First-principles data

CsGaCr2O8 (C2/m) was studied in r2SCAN shifted to the HSE06 gap, where its refractive index n (λ → ∞) equals 1.96, its high-frequency relative permittivity equals 3.82, its optical constant n at 589 nm equals 2.03, its Δn (long-wavelength limit) equals 0.043, its birefringence at a wavelength of 589 nm equals 0.044 and its Abbe number Vd equals 17.